DFT results

We ran Boltzmann equation in r2SCAN on trigonal GaSiO3 (P-31m, No. 162) and found that its fractional contribution of intermode tunnelling to κph at room temperature from the phonon Boltzmann equation in r2SCAN is 1.00 %, its ratio of maximum to minimum directional lattice thermal conductivity at room temperature from the Boltzmann transport equation with the r2SCAN functional is 1.01, its κ_lat along the lowest-conductivity axis (T = 300 K, BTE, r²SCAN) is 28.87 W/(m·K), its average phonon broadening relative to mode frequency at room temperature from the BTE with the r2SCAN functional is 1.10 %, its mean κ_lat at room temperature obtained by solving the phonon Boltzmann equation with r2SCAN force constants is 29.11 W/(m·K) and its r²SCAN κl,avg at room temperature and grain size d = 20 nm is 5.6 W/(m·K).
When In4Sb2S9 (P-3c1) is calculated with Boltzmann equation in r2SCAN+rVV10, the fractional contribution of intermode tunnelling to κph at room temperature from the phonon Boltzmann equation in r2SCAN is 39.15 %, the κ_lat anisotropy (most conductive over least conductive direction) at room temperature in r2SCAN with a dispersion correction is 1.31, the smallest principal value of the lattice thermal conductivity tensor at room temperature from r²SCAN with van der Waals interactions is 1.23 W/(m·K), the mean relative phonon linewidth at room temperature (dispersion-corrected r2SCAN) is 6.2 % and the mean κ_lat at room temperature obtained by solving the phonon Boltzmann equation with r2SCAN force constants is 1.36 W/(m·K).
When Ba2CrNbO6 (P63/mmc) is calculated with Boltzmann equation in r2SCAN, the fractional contribution of intermode tunnelling to κph at room temperature from the phonon Boltzmann equation in r2SCAN is 9.59 % and the mean relative phonon linewidth at room temperature (r2SCAN) is 1.6 %.
We ran Boltzmann equation in r2SCAN on AgZn3InS5 (P1) and found that its fractional contribution of intermode tunnelling to κph at room temperature from the phonon Boltzmann equation in r2SCAN is 4.00 %, its ratio of maximum to minimum directional lattice thermal conductivity at room temperature from the Boltzmann transport equation with the r2SCAN functional is 1.19, its κ_lat along the lowest-conductivity axis (T = 300 K, BTE, r²SCAN) is 3.62 W/(m·K), its average phonon broadening relative to mode frequency at room temperature from the BTE with the r2SCAN functional is 1.80 % and its mean κ_lat at room temperature obtained by solving the phonon Boltzmann equation with r2SCAN force constants is 3.89 W/(m·K).
In experiments on Mg2Ge (Fm-3m), the thermal conductivity is 0.1 W/(cm K) (298 K, modulated Angström method). We ran Boltzmann equation in r2SCAN on antifluorite Mg2Ge and found that its fractional contribution of intermode tunnelling to κph at room temperature from the phonon Boltzmann equation in r2SCAN is 2.10 %, its ratio of maximum to minimum directional lattice thermal conductivity at room temperature from the Boltzmann transport equation with the r2SCAN functional is 1.00, its κ_lat along the lowest-conductivity axis (T = 300 K, BTE, r²SCAN) is 10.15 W/(m·K), its average phonon broadening relative to mode frequency at room temperature from the BTE with the r2SCAN functional is 1.13 %, its mean κ_lat at room temperature obtained by solving the phonon Boltzmann equation with r2SCAN force constants is 10.15 W/(m·K) and its r²SCAN κl,avg at room temperature and grain size d = 20 nm is 5.03 W/(m·K).
We ran Boltzmann equation in r2SCAN on monoclinic Sc3AsTe3 (P21/m, No. 11) and found that its fractional contribution of intermode tunnelling to κph at room temperature from the phonon Boltzmann equation in r2SCAN is 3.08 % and its average phonon broadening relative to mode frequency at room temperature from the BTE with the r2SCAN functional is 1.23 %.
We ran Boltzmann equation in r2SCAN+rVV10 on orthorhombic Cd2MgS3 (Imm2, No. 44) and found that its fractional contribution of intermode tunnelling to κph at room temperature from the phonon Boltzmann equation in r2SCAN is 1.20 %, its ratio of maximum to minimum directional lattice thermal conductivity at room temperature from the Boltzmann transport equation with the r2SCAN functional is 1.59, its κ_lat along the lowest-conductivity axis (T = 300 K, BTE, r²SCAN) is 6.56 W/(m·K), its average phonon broadening relative to mode frequency at room temperature from the BTE with the r2SCAN functional is 1.24 % and its mean κ_lat at room temperature obtained by solving the phonon Boltzmann equation with r2SCAN force constants is 8.13 W/(m·K).
When rhombohedral NpSc6O12 (R-3, No. 148) is calculated with Boltzmann equation in r2SCAN, the fractional contribution of intermode tunnelling to κph at room temperature from the phonon Boltzmann equation in r2SCAN is 11.44 % and the average phonon broadening relative to mode frequency at room temperature from the BTE with the r2SCAN functional is 2.13 %.
When monoclinic Y2O4 (C2/m, No. 12) is calculated with Boltzmann equation in r2SCAN, the fractional contribution of intermode tunnelling to κph at room temperature from the phonon Boltzmann equation in r2SCAN is 1.12 %, the ratio of maximum to minimum directional lattice thermal conductivity at room temperature from the Boltzmann transport equation with the r2SCAN functional is 1.21, the κ_lat along the lowest-conductivity axis (T = 300 K, BTE, r²SCAN) is 15.47 W/(m·K), the average phonon broadening relative to mode frequency at room temperature from the BTE with the r2SCAN functional is 1.23 % and the average lattice thermal conductivity at room temperature (r2SCAN) is 17.5 W/(m·K).
When HgAl2Te4 (I-4) is calculated with Boltzmann equation in r2SCAN+rVV10, the fractional contribution of intermode tunnelling to κph at room temperature from the phonon Boltzmann equation in r2SCAN is 2.00 %, the ratio of maximum to minimum directional lattice thermal conductivity at room temperature from the Boltzmann transport equation with the r2SCAN functional is 1.05, the κ_lat along the lowest-conductivity axis (T = 300 K, BTE, r²SCAN) is 1.83 W/(m·K), the average phonon broadening relative to mode frequency at room temperature from the BTE with the r2SCAN functional is 1.30 % and the r²SCAN+rVV10 κl,avg at room temperature is 1.89 W/(m·K).
We ran Boltzmann equation in r2SCAN on orthorhombic ordered Mg0.5Hg0.5Se (Pmn21, No. 31) and found that its fractional contribution of intermode tunnelling to κph at room temperature from the phonon Boltzmann equation in r2SCAN is 10.86 %, its ratio of maximum to minimum directional lattice thermal conductivity at room temperature from the Boltzmann transport equation with the r2SCAN functional is 2.29, its κ_lat along the lowest-conductivity axis (T = 300 K, BTE, r²SCAN) is 0.54 W/(m·K), its mean relative phonon linewidth at room temperature (r2SCAN) is 5.1 % and its mean κ_lat at room temperature obtained by solving the phonon Boltzmann equation with r2SCAN force constants is 0.89 W/(m·K).
We ran Boltzmann equation in r2SCAN on trigonal Mn2MgAs2 (P-3m1, No. 164) and found that its fractional contribution of intermode tunnelling to κph at room temperature from the phonon Boltzmann equation in r2SCAN is 6.44 % and its average phonon broadening relative to mode frequency at room temperature from the BTE with the r2SCAN functional is 3.35 %.
When orthorhombic Mg2AsN3 (Cmc21, No. 36) is calculated with Boltzmann equation in r2SCAN, the fractional contribution of intermode tunnelling to κph at room temperature from the phonon Boltzmann equation in r2SCAN is 0.62 %, the ratio of maximum to minimum directional lattice thermal conductivity at room temperature from the Boltzmann transport equation with the r2SCAN functional is 1.24, the κ_lat along the lowest-conductivity axis (T = 300 K, BTE, r²SCAN) is 39.56 W/(m·K), the average phonon broadening relative to mode frequency at room temperature from the BTE with the r2SCAN functional is 0.62 % and the average lattice thermal conductivity at room temperature (r2SCAN) is 43.26 W/(m·K).
When monoclinic RuAsTe (P21/c, No. 14) is calculated with Boltzmann equation in r2SCAN+rVV10, the fractional contribution of intermode tunnelling to κph at room temperature from the phonon Boltzmann equation in r2SCAN is 0.46 %, the ratio of maximum to minimum directional lattice thermal conductivity at room temperature from the Boltzmann transport equation with the r2SCAN functional is 1.17, the κ_lat along the lowest-conductivity axis (T = 300 K, BTE, r²SCAN) is 22.07 W/(m·K), the average phonon broadening relative to mode frequency at room temperature from the BTE with the r2SCAN functional is 0.19 % and the mean κ_lat at room temperature obtained by solving the phonon Boltzmann equation with r2SCAN force constants is 24.23 W/(m·K).
When tetragonal BeGeAs2 (I-42d, No. 122) is calculated with Boltzmann equation in r2SCAN+rVV10, the fractional contribution of intermode tunnelling to κph at room temperature from the phonon Boltzmann equation in r2SCAN is 0.29 %, the ratio of maximum to minimum directional lattice thermal conductivity at room temperature from the Boltzmann transport equation with the r2SCAN functional is 1.04, the κ_lat along the lowest-conductivity axis (T = 300 K, BTE, r²SCAN) is 45.84 W/(m·K), the average phonon broadening relative to mode frequency at room temperature from the BTE with the r2SCAN functional is 0.25 % and the mean κ_lat at room temperature obtained by solving the phonon Boltzmann equation with r2SCAN force constants is 47.05 W/(m·K).
When orthorhombic ordered Ba0.25Sr0.75O (Cmmm, No. 65) is calculated with Boltzmann equation in r2SCAN, the fractional contribution of intermode tunnelling to κph at room temperature from the phonon Boltzmann equation in r2SCAN is 7.00 %, the ratio of maximum to minimum directional lattice thermal conductivity at room temperature from the Boltzmann transport equation with the r2SCAN functional is 1.26, the κ_lat along the lowest-conductivity axis (T = 300 K, BTE, r²SCAN) is 3.82 W/(m·K), the average phonon broadening relative to mode frequency at room temperature from the BTE with the r2SCAN functional is 4.30 % and the average lattice thermal conductivity at room temperature (r2SCAN) is 4.29 W/(m·K).
When tetragonal URh2O6 (P42/mnm, No. 136) is calculated with Boltzmann equation in r2SCAN, the fractional contribution of intermode tunnelling to κph at room temperature from the phonon Boltzmann equation in r2SCAN is 1.43 %, the ratio of maximum to minimum directional lattice thermal conductivity at room temperature from the Boltzmann transport equation with the r2SCAN functional is 1.12, the κ_lat along the lowest-conductivity axis (T = 300 K, BTE, r²SCAN) is 21.01 W/(m·K), the average phonon broadening relative to mode frequency at room temperature from the BTE with the r2SCAN functional is 0.70 %, the mean κ_lat at room temperature obtained by solving the phonon Boltzmann equation with r2SCAN force constants is 21.82 W/(m·K) and the r²SCAN κl,avg at room temperature and grain size d = 50 nm is 9.2 W/(m·K).
We ran Boltzmann equation in r2SCAN+rVV10 on monoclinic TlSbP2S6 (P21, No. 4) and found that its fractional contribution of intermode tunnelling to κph at room temperature from the phonon Boltzmann equation in r2SCAN is 20.69 %, its ratio of maximum to minimum directional lattice thermal conductivity at room temperature from the Boltzmann transport equation with the r2SCAN functional is 1.48, its κ_lat along the lowest-conductivity axis (T = 300 K, BTE, r²SCAN) is 0.47 W/(m·K), its average phonon broadening relative to mode frequency at room temperature from the BTE with the r2SCAN functional is 3.87 % and its mean κ_lat at room temperature obtained by solving the phonon Boltzmann equation with r2SCAN force constants is 0.56 W/(m·K).
When perovskite InBiO3 (Pna21, No. 33) is calculated with Boltzmann equation in r2SCAN, the fractional contribution of intermode tunnelling to κph at room temperature from the phonon Boltzmann equation in r2SCAN is 14.75 %, the ratio of maximum to minimum directional lattice thermal conductivity at room temperature from the Boltzmann transport equation with the r2SCAN functional is 1.18, the κ_lat along the lowest-conductivity axis (T = 300 K, BTE, r²SCAN) is 2.85 W/(m·K), the average phonon broadening relative to mode frequency at room temperature from the BTE with the r2SCAN functional is 4.02 % and the mean κ_lat at room temperature obtained by solving the phonon Boltzmann equation with r2SCAN force constants is 3.06 W/(m·K).
When CuHg2AlSe4 (I-4) is calculated with Boltzmann equation in r2SCAN+rVV10, the fractional contribution of intermode tunnelling to κph at room temperature from the phonon Boltzmann equation in r2SCAN is 14.00 %, the ratio of maximum to minimum directional lattice thermal conductivity at room temperature from the Boltzmann transport equation with the r2SCAN functional is 1.04, the κ_lat along the lowest-conductivity axis (T = 300 K, BTE, r²SCAN) is 0.66 W/(m·K), the average phonon broadening relative to mode frequency at room temperature from the BTE with the r2SCAN functional is 5.30 % and the mean κ_lat at room temperature obtained by solving the phonon Boltzmann equation with r2SCAN force constants is 0.68 W/(m·K).
We ran Boltzmann equation in r2SCAN on orthorhombic AuNa2Sb (Cmcm, No. 63) and found that its fractional contribution of intermode tunnelling to κph at room temperature from the phonon Boltzmann equation in r2SCAN is 16.43 %, its lattice thermal conductivity anisotropy κ_max/κ_min at room temperature (r2SCAN) is 1.45, its lowest directional κL at room temperature (r2SCAN) is 0.62 W/(m·K), its mean relative phonon linewidth at room temperature (r2SCAN) is 7.3 % and its mean κ_lat at room temperature obtained by solving the phonon Boltzmann equation with r2SCAN force constants is 0.76 W/(m·K).
When melilite-type CdBa2Ge2O7 is calculated with Boltzmann equation in r2SCAN, the fractional contribution of intermode tunnelling to κph at room temperature from the phonon Boltzmann equation in r2SCAN is 22.57 %, the ratio of maximum to minimum directional lattice thermal conductivity at room temperature from the Boltzmann transport equation with the r2SCAN functional is 1.20, the κ_lat along the lowest-conductivity axis (T = 300 K, BTE, r²SCAN) is 1.15 W/(m·K), the average phonon broadening relative to mode frequency at room temperature from the BTE with the r2SCAN functional is 4.90 % and the average lattice thermal conductivity at room temperature (r2SCAN) is 1.31 W/(m·K).
When chalcopyrite ZnSiP2 (I-42d, No. 122) is calculated with Boltzmann equation in r2SCAN+rVV10, the fractional contribution of intermode tunnelling to κph at room temperature from the phonon Boltzmann equation in r2SCAN is 0.55 %, the ratio of maximum to minimum directional lattice thermal conductivity at room temperature from the Boltzmann transport equation with the r2SCAN functional is 1.00, the κ_lat along the lowest-conductivity axis (T = 300 K, BTE, r²SCAN) is 28.69 W/(m·K), the average phonon broadening relative to mode frequency at room temperature from the BTE with the r2SCAN functional is 0.63 % and the r²SCAN+rVV10 κl,avg at room temperature is 28.8 W/(m·K).
We ran Boltzmann equation in r2SCAN on monoclinic Ca5P8 (C2/m, No. 12) and found that its fractional contribution of intermode tunnelling to κph at room temperature from the phonon Boltzmann equation in r2SCAN is 5.00 %, its ratio of maximum to minimum directional lattice thermal conductivity at room temperature from the Boltzmann transport equation with the r2SCAN functional is 1.28, its κ_lat along the lowest-conductivity axis (T = 300 K, BTE, r²SCAN) is 4.59 W/(m·K), its average phonon broadening relative to mode frequency at room temperature from the BTE with the r2SCAN functional is 1.20 %, its mean κ_lat at room temperature obtained by solving the phonon Boltzmann equation with r2SCAN force constants is 5.03 W/(m·K) and its r²SCAN κl,avg at room temperature and grain size d = 50 nm is 3 W/(m·K).